| Formula | Symmetry | Case | Method | Result |
|---|---|---|---|---|
| NaSi2N3(110) slab | #36 | 4.8 Å thin film | revTPSS | electron affinity 1.26 eV |
| H4PF | P63mc | neutral H vacancy (next to 1 P), 36-atom cell | PBEsol | net spin magnetisation per cell 1 μB; largest local magnetic moment (spin contribution) 0.100 μB |
| TaW3S4Se4 | P3m1 | - | PBE+D3(BJ) | a-axis lattice constant 3.253 Å; c 24.80 Å |
| ordered In0.5Ga0.5As | #115 | neutral point defect Va_In (site 2 of 2), 24-site supercell, all Δμ = 0 relative to the elemental phases | PBEsol | formation enthalpy 3.18 eV |